## InAl3Sb4 (I4/mmm)
SCAN results
N(E) within ~0.2 eV of E_F: 0.520 states/eV per atom